DFT results

According to HSE06, aluminum phosphate (P-1) has a computed band gap of 6.52 eV. When AlPO4 (phase not stated) is measured, the optical gap is 8.1 eV.

According to r2SCAN+U, NiCr2ZrO6 (R3) has an enthalpy of formation of -2.51 eV atom⁻¹.

At the r2SCAN+U level, Ni2TiSiO6 (P-1) shows a ρ_calc of 4.73 g/cm³ and an energy relative to competing phases of 36 meV/atom.

According to r2SCAN+rVV10, Ag2ZnPtS4 (P1) has a ρ_calc of 6.44 g/cm³, an energy relative to competing phases of 46 meV/atom, a crystal binding energy relative to isolated atoms of 3.71 eV atom⁻¹ and a N(EF) of 0.02 per eV per atom.

According to r2SCAN, Y2Si (I4/mcm) has a magnetic moment of 0.65 μ_B/atom.

According to r2SCAN+rVV10, In4SnTe3 (I4/mcm) has a magnetic moment of 0.00 μ_B/atom.

At the r2SCAN+rVV10 level, AlCrO4F (P41212) shows a computed minimum vertical gap between the valence and conduction bands of 2.82 eV.

At the r2SCAN level, a (001)-oriented BaTi2Bi2 surface (I4/mmm) shows a work function of 1.47 eV.